Computed values

| Compound | System | Functional | Remark | Result |
|---|---|---|---|---|
| amorphous In-Ga-Zn oxide (In:Ga:Zn = 3:1:2) | Ga atom (bonded to 4 O; 3.95 Å from the defect) at an O vacancy holding two H (charge +2; as one H on metal and a hydroxyl; the missing O was bonded to 1 In and 2 Zn; nearest metals Zn at 1.9 Å, Zn at 2.0 Å, In at 2.1 Å, In at 3.3 Å and Ga at 3.4 Å) | HSE06 on r2SCAN geometries | such values missed their lab check; a learned potential made the glass | ⁷¹Ga quadrupole coupling constant (C_Q) 14.9 MHz |
| amorphous indium zinc oxide with an atomic In:Zn ratio of 5:1 | O atom (bonded to 4 In; 3.61 Å from the defect) at an O vacancy (charge +2; the missing O was bonded to 4 In; nearest metals In at 2.1 Å, In at 2.4 Å, In at 2.6 Å, In at 3.1 Å and In at 3.1 Å) | r2SCAN meta-GGA | not checked against measurements; a learned potential made the glass; without the cell's charged background, about 0.2 eV higher per unit of positive charge; with the core hole its sign may differ | ΔE$_B$(O 1s, initial state) with respect to the pristine-film O average 0.53 eV; change in the atom's initial-state O 1s binding energy on introducing the defect 0.34 eV |